Calculated properties

crystal, symmetry, system, functional, remark, result
bare (001) surface of monoclinic HfO2, -, "surface O atom (bonded to Hf, and to Si of the adsorbate; 0.8 Å above the adsorbate-free surface's top heavy atom) beside reacted Si2Cl6 (split into Cl4Si2 (on O) and 2 × Cl (on Hf)), θ = 0.95 nm⁻²", r2SCAN on r2SCAN+rVV10 geometries, "the surface is metastable, as it has a lower form; other products may be lower", atoms-in-molecules (AIM) charge on O in the ground state -1.45 e; Bader charge of O with the core hole (hole charge included) -0.85 e
hydroxyl-terminated α-Al2O3(0001) at a bridging OH coverage of 15.3 nm⁻², -, "O atom (in C4H10AlO4; bonded to 2 O) of the adsorbed product of the step O-AlMe(OiPr)* + O3 → O-Al(OiPr)(OOOMe)* (earlier: AlMe2(OiPr) monomer binds at O-H and loses Me as CH4), θ = 0.73 nm⁻²", r2SCAN on r2SCAN+rVV10 geometries, the product may have lower forms, atoms-in-molecules (AIM) charge on O in the ground state -0.10 e
"hydroxylated α-cristobalite SiO2(101) (single silanols, 4.9 OH/nm²)", -, "O atom (in C10H10LaO3; bonded to O and C; one of 2 alike) of the adsorbed product of the step O-La(C5H5)2* + O3 → O-La(C5H5)(C5H5O3)* (earlier: LaCp3 binds at O-H and loses Cp as CpH), θ = 0.61 nm⁻²", r2SCAN on r2SCAN+rVV10 geometries, "the product may have lower forms; less sure, as electrons probably drifted into a level that the hole pulls down", Bader charge of O with the core hole (hole charge included) -0.28 e; Bader electron gain ΔN of the adsorbate in response to core ionization (overestimates the transferred charge) 0.09
"(2×1)-reconstructed Ge(100) surface with one Ge–OH and one Ge–H per dimer, all Ge–OH on the same side of the row", -, "surface O atom (bonded to 2 H and Ge; donating an H bond to Cl, donating an H bond to O; 0.1 Å below the adsorbate-free surface's top heavy atom) beside reacted Cl2 (split into Cl (on Ge) and Cl (with no bond to the surface)), θ = 0.78 nm⁻²", r2SCAN on r2SCAN+rVV10 geometries, other products may be lower, atoms-in-molecules (AIM) charge on O in the ground state -1.29 e; Bader charge of O with the core hole (hole charge included) -0.83 e
hafnium zirconate (HfZrO4), Pc, "defect pair of lanthanum substituting for hafnium and an oxygen vacancy, polar orthorhombic polymorph, (001) planes occupied alternately by hafnium and zirconium, defect of net charge -3 at the oxygen position 2.04 to 2.13 Å from 2 Hf and 2.17 Å from 1 Zr", r2SCAN, the vacancy's electrons may be shared out unevenly, Bader charge on a single O atom at 2.4 Å from the defect centre -1.32 e; Bader charge on a single O atom at 2.6 Å from the defect centre -1.34 e; Bader charge on a single Zr atom at 2.7 Å from the defect centre 1.81 e; O Bader charge averaged over 2 atoms located 2.7 Å from the center of the defect -1.33 e; Bader charge on a single Hf atom at 2.7 Å from the defect centre 1.99 e; Bader charge on a single O atom at 2.9 Å from the defect centre -1.33 e
hydroxylated hexagonal La2O3(0001) (10.0 OH/nm²), -, "surface O atom (bonded to 3 La, and to Ta of the adsorbate; 0.2 Å below the adsorbate-free surface's top heavy atom) beside the adsorbed product of the step O-H* + O-Ta(NMe2)4* → (O)2Ta(NMe2)3* + HNMe2 (earlier: Ta(NMe2)5 binds at O-H and loses NMe2 as HNMe2), θ = 0.83 nm⁻²", r2SCAN on r2SCAN+rVV10 geometries, "one of several forms of this termination; the surface is metastable, as it has a lower form; the product may have lower forms", atoms-in-molecules (AIM) charge on O in the ground state -1.26 e
metal-insulator-metal stack of monoclinic (001) HfO2 with (111) TiN electrodes, -, O atom (bonded to 4 Hf at 2.09 to 2.29 Å; 2.4 Å from the defect's centre; 3.8 Å into the monoclinic HfO2(001) from the electrode's outer plane) at an O vacancy (4.5 Å into the monoclinic HfO2(001) from the electrode's outer plane) in a stack, r2SCAN, one small model of the interface, oxygen net charge from Bader partitioning of the ground-state density -1.43 e
monoclinic zirconium(IV) oxide, -, "defect pair of tantalum substituting for zirconium and a native oxygen interstitial, charge state -1", r2SCAN, -, Bader charge on a single O atom at 1.0 Å from the defect centre -1.23 e; Bader charge on a single O atom at 1.9 Å from the defect centre -1.23 e; Bader charge on a single O atom at 2.0 Å from the defect centre -1.25 e; Bader charge on a single O atom at 2.1 Å from the defect centre -1.33 e; Bader charge on a single O atom at 2.4 Å from the defect centre -1.34 e; Bader charge on a single O atom at 2.5 Å from the defect centre -1.25 e
niobium subnitride (Nb2N), P-31m, "O at a vacancy trap on the Nb sublattice, O adjacent to 5 Nb and 2 N", r2SCAN, -, O Bader charge -1.31 e; O Bader volume 10.0 Å^3
"fluorinated anatase TiO2(101), with 5.2 terminal F and 5.2 bridging F per nm²", -, "O atom (bonded to H and C, and to Ti of the surface; donating an H bond to F) of intact adsorbed MeOH, coverage 0.86 per nm²", r2SCAN on r2SCAN+rVV10 geometries, -, atoms-in-molecules (AIM) charge on O in the ground state -1.18 e; Bader charge of O with the core hole (hole charge included) -0.75 e; Bader electron gain ΔN of the adsorbate in response to core ionization (overestimates the transferred charge) 0.21
beta-gallium sesquioxide, C2/m, "defect pair of beryllium substituting for gallium and interstitial hydrogen, Ga site (4 × O, 1.84–1.87 Å), q = 0", r2SCAN, -, Bader charge on a single O atom at 1.1 Å from the defect centre -1.36 e; Bader charge on a single O atom at 1.9 Å from the defect centre -1.43 e; O Bader charge averaged over 2 atoms located 2.3 Å from the center of the defect -1.41 e; O Bader charge averaged over 2 atoms located 2.7 Å from the center of the defect -1.31 e; Bader charge on a single Ga atom at 2.8 Å from the defect centre 1.99 e; Ga Bader charge averaged over 2 atoms located 2.9 Å from the center of the defect 1.99 e
single O atom inserted into amorphous Ti47N33O20, -, "most stable position in a single cell, titanium neighbors at 1.88, 1.92, 2.02 and 2.09 Å", r2SCAN, a learned potential made the glass, q_Bader(O) -1.27 e; estimated partial volume per O atom 8.5 Å^3; maximum host-atom displacement d_max (found for nitrogen) 0.39 Å
rhombohedral lanthanum aluminium oxide, R-3c, "calcium substituting for lanthanum, charge -1, atom: O with 2 Al at 1.89 Å, 1 Ca at 2.50 Å and 3 La at 2.65 to 2.86 Å, 2.5 Å from the defect", r2SCAN, -, QTAIM atomic charge of O in the ground state -1.58 e; O Bader charge variation ΔQ with respect to the perfect lattice -0.03 e
cubic Sc2O3, Ia-3, "Zr on Sc's site next to a vacancy of Sc, charge -2, on the Sc site with 6 O at 2.12 Å and the Sc site with 6 O at 2.08 to 2.16 Å", r2SCAN, -, Bader charge on a single O atom at 1.5 Å from the defect centre -1.31 e; Bader charge on a single O atom at 1.6 Å from the defect centre -1.31 e; Bader charge on a single O atom at 2.7 Å from the defect centre -1.31 e; O Bader charge averaged over 2 atoms located 2.8 Å from the center of the defect -1.38 e; Sc Bader charge averaged over 2 atoms located 2.8 Å from the center of the defect 2.06 e; Bader charge on a single O atom at 3.0 Å from the defect centre -1.31 e
hafnium(IV) silicate (HfSiO4), I41/amd, "defect pair of lanthanum substituting for hafnium and a silicon antisite on the hafnium site, charge -1, atom: O with 2 Si at 1.66 to 1.77 Å and 1 La at 2.50 Å, 1.8 Å from the defect", r2SCAN, -, QTAIM atomic charge of O in the ground state -1.60 e; O Bader charge variation ΔQ with respect to the perfect lattice -0.12 e
non-crystalline InGaZnO4 carrying 6.9 OH per nm² of surface, -, "surface O atom (bonded to Zn and Ga, and to Sn of the adsorbate; 0.5 Å below the adsorbate-free surface's top heavy atom) beside the adsorbed product of the step O-Sn(iPr)(NMe2)2* + H2O → O-Sn(iPr)(NMe2)(OH)* + HNMe2 (earlier: Sn(iPr)(NMe2)3 binds at O-H and loses NMe2 as HNMe2), θ = 0.86 nm⁻²", r2SCAN on r2SCAN+rVV10 geometries, "one small patch, and a learned potential made the glass; the surface is metastable, as it has a lower form; the product may have lower forms", atoms-in-molecules (AIM) charge on O in the ground state -1.27 e; Bader charge of O with the core hole (hole charge included) -0.79 e